We ran r2SCAN on the (100) surface of CeIrSi3 in I4mm and found that its work function Φ is 4.04 eV.
We ran r2SCAN+U on Mn2Ni3Li5O10 in No. 2 and found that its incompressibility is 134 GPa.